tetragonal WB: calculated and measured properties

Lattice thermal conductivity at 300 K
- calculated, r2SCAN meta-GGA: 30 W/(m K)
- lab: 46.89 W/(m K) (thermal conductivity)

Formation energy
- calculated, vdW-DF-cx: -0.4 eV/atom
- calculated, rev-vdW-DF2: -0.366 eV/atom
- calculated, MS2: -0.29 eV/atom
- calculated, optPBE-vdW: -0.311 eV/atom
- calculated, r2SCAN meta-GGA: -0.379 eV/atom
- calculated, HSE06, corrected for spin-orbit coupling: -0.368 eV/atom
- calculated, HSE06+D3: -0.452 eV/atom
- calculated, PBE0: -0.387 eV/atom
- calculated, AM05: -0.454 eV/atom
- calculated, HSE06 hybrid DFT: -0.391 eV/atom
- calculated, DFT-LDA: -0.423 eV/atom
- calculated, DFT (PBE): -0.373 eV/atom
- calculated, DFT (PBEsol): -0.428 eV/atom
- calculated, B3LYP: -0.232 eV/atom
- lab: -63 kJ/mol, or -0.326 eV/atom (formation enthalpy, α, tetragonal Bg α-MoB-type, 298 K)
- lab: -66.1 kJ/mol, or -0.343 eV/atom (formation enthalpy, tetragonal, 298 K)

Lattice constant c
- calculated, HSE06 hybrid DFT: 16.87 Å
- calculated, DFT (PBEsol): 16.86 Å
- calculated, BLYP: 17.19 Å
- calculated, DFT-LDA: 16.78 Å
- calculated, PBE+D3: 16.86 Å
- calculated, DFT (PBE): 16.98 Å
- calculated, PBE0: 16.86 Å
- calculated, optB86b-vdW: 16.93 Å
- calculated, MS2: 16.83 Å
- calculated, SCAN: 16.86 Å
- calculated, BEEF-vdW: 16.98 Å
- calculated, RPBE: 17.05 Å
- calculated, rev-vdW-DF2: 16.93 Å
- calculated, r2SCAN meta-GGA: 16.9 Å
- lab: 16.93 Å (α, MoB type)
- lab: 16.92 Å (α-MoB type, tetragonal)
- lab: 16.957 Å (B_g (MoB type))
- lab: 17 Å (tetragonal)